{"formula": "Si2N2O", "sg": "Cmc2_1, #36", "case": "sinoite-type structure with c < b < a, uniaxial tensile loading along [010], all other stress components relaxed to zero", "xc": "r2SCAN", "elastic strain energy per atom under a tensile strain of 15% [meV atom⁻¹]": 189.4, "elastic strain energy per atom under a tensile strain of 17.5% [meV atom⁻¹]": 253.2, "elastic strain energy per atom under a tensile strain of 20% [meV atom⁻¹]": 323.5, "elastic strain energy per atom under a tensile strain of 22.5% [meV atom⁻¹]": 399.3, "elastic strain energy per atom under a tensile strain of 25% [meV atom⁻¹]": 479.3, "elastic strain energy per atom under a tensile strain of 27.5% [meV atom⁻¹]": 562.2}
{"formula": "Ti2AlC", "sg": "P6_3/mmc, #194", "case": "Mn+1AXn (MAX) phase, pulled along [10-10], remaining stress components fully relaxed", "xc": "r2SCAN", "remark": "past the first instability in r2SCAN", "elastic strain energy per atom under a tensile strain of 15% [meV atom⁻¹]": 217.8, "elastic strain energy per atom under a tensile strain of 17.5% [meV atom⁻¹]": 278.3, "elastic strain energy per atom under a tensile strain of 20% [meV atom⁻¹]": 340.0, "elastic strain energy per atom under a tensile strain of 22.5% [meV atom⁻¹]": 400.8, "elastic strain energy per atom under a tensile strain of 25% [meV atom⁻¹]": 458.8}
{"formula": "Co", "sg": "Fm-3m, #225", "case": "stretched along [100], otherwise unconstrained", "xc": "PBEsol", "remark": "past the first instability in PBEsol", "elastic strain energy per atom under a tensile strain of 45% [meV atom⁻¹]": 806.8, "elastic strain energy per atom under a tensile strain of 47.5% [meV atom⁻¹]": 863.5}
{"formula": "W", "sg": "Im-3m, #229", "case": "ordered alloy with Mg substituting for 1 of 16 W atoms, charge-neutral W15Mg cell with Pm-3m symmetry, uniaxial tensile loading along [100], all other stress components relaxed to zero", "xc": "r2SCAN", "elastic strain energy per atom under a tensile strain of 1% [meV atom⁻¹]": 1.8, "elastic strain energy per atom under a tensile strain of 2.5% [meV atom⁻¹]": 11.0, "elastic strain energy per atom under a tensile strain of 5% [meV atom⁻¹]": 41.5, "elastic strain energy per atom under a tensile strain of 7.5% [meV atom⁻¹]": 87.1, "elastic strain energy per atom under a tensile strain of 10% [meV atom⁻¹]": 142.4, "elastic strain energy per atom under a tensile strain of 12.5% [meV atom⁻¹]": 202.8}
{"formula": "Ga2O3", "sg": "C2/m, #12", "case": "isostructural with β-Ga2O3, b < c < a setting, β = 104°, uniaxial deformation normal to (010) without Poisson relaxation", "xc": "r2SCAN", "remark": "past the first instability in r2SCAN", "elastic strain energy per atom under a tensile strain of 9% [meV atom⁻¹]": 78.3, "elastic strain energy per atom under a tensile strain of 12% [meV atom⁻¹]": 130.8, "elastic strain energy per atom under a tensile strain of 15% [meV atom⁻¹]": 191.2, "elastic strain energy per atom under a tensile strain of 18% [meV atom⁻¹]": 256.4, "elastic strain energy per atom under a tensile strain of 21% [meV atom⁻¹]": 323.8, "elastic strain energy per atom under a tensile strain of 24% [meV atom⁻¹]": 390.9}
{"formula": "Cu3Sn", "sg": "Pmmn, #59", "case": "D0a, b < c < a, (010)[100] shear, other stress components relaxed", "xc": "r2SCAN", "strain energy at 19.2% shear strain [meV atom⁻¹]": 68.8, "strain energy at 21% shear strain [meV atom⁻¹]": 77.2}